Calculated properties

Crystal & Case & Method & Remark & Minimum temperature of the ALD window, scanned from 50 to 400 °C [°C] \\
\hline
Ru thermal ALD process Ru(EtCp)2/HCOOH on Ru(10-15) & doses: 10 Pa for 2 s then 100 Pa for 10 s, with 5 s purges & a mean-field microkinetic model on RPBE//rev-vdW-DF2 (worse than guessing on published processes) & this model missed its lab check; every site acts as a step edge in the model; the precursor already loosens a ligand as it lands; the model has no sink for the precursor's carbon, so any that stays limits growth & 350 \\
three-step thermal ALD of Rh on the Rh(111) surface (Rh(acac)(CO)$_{2}$ → HI → H$_{2}$) & doses: 10 Pa for 2 s then 100 Pa for 10 s then 100 Pa for 10 s, with 5 s purges, acac: acetylacetonate & a mean-field microkinetic model on optB88-vdW//rev-vdW-DF2 (worse than guessing on published processes) & this model missed its lab check; the model has no sink for the precursor's carbon, so any that stays limits growth; saturation is unsure, as dense layers rebuild the surface; near this end, may be a numerical spike & 200 \\
AB-type thermal Ir ALD on Ir(111) (A = Ir(cod)(MeCp), B = O$_{2}$) & doses: 10 Pa for 2 s then 100 Pa for 10 s, with 5 s purges, cod: 1,5-cyclooctadiene & a mean-field microkinetic model on r²SCAN+rVV10//rev-vdW-DF2 (worse than guessing on published processes) & this model missed its lab check; the model has no sink for the precursor's carbon, so any that stays limits growth & 325 \\